DFT results

formula & space group & theory & B0 [GPa] & observed \\
\hline
β-Tm2Si2O7 & - & r2SCAN & 160 & - \\
Ag3TaSe3S & R3m & r²SCAN+rVV10 & 24 & - \\
ScAgGa2 & Pnma & r2SCAN & 98 & - \\
ErMo2SbO9 & C2/c & r2SCAN & 56 & - \\
CuLaO2 & P63/mmc, #194 & r2SCAN & 108 & CuLaO2 (delafossite, rhombohedral, R-3m): bulk modulus 154 GPa (powder, high-pressure XRD) \\
RhGaPdO6 & P42nm, #102 & r2SCAN & 230 & - \\
SnZn2Ba2Si & P-6m2, #187 & r2SCAN & 44 & - \\
Mg3PN & Pnma, #62 & r2SCAN & 96 & - \\
Sr3Pd4Ga2 & C2/m & r2SCAN & 62 & - \\
MnP-type PtGe & Pnma & r2SCAN & 161 & - \\
Pd5ScSi & P4/mmm, #123 & r2SCAN & 170 & - \\
GaNiLa2O6 & C2/m, #12 & r²SCAN+U & 165 & - \\